Cu2HfGa (Fm-3m), (110) surface by r²SCAN => vacuum work function 4.43 eV
SrAu$_2$Ga$_2$ (112) surface (P4/nmm, No. 129) by r²SCAN => vacuum work function 3.60 eV
CoNiSi (001) surface (Pnma, No. 62) by r²SCAN => vacuum work function 4.60 eV
Ti$_2$V$_3$C$_4$ (201) surface (C2/m, No. 12) by r²SCAN => vacuum work function 3.75 eV